DFT results

With SCAN, we obtain for Cd$_{2}$MgZn$_{5}$Te$_{8}$ (Cm) (remark: doubtful: it includes the strain energy of another functional's geometry) an energy of mixing from CdZn3Te4 and CdMg3Te4 in the Pmm2 structure of 5.183 meV/atom.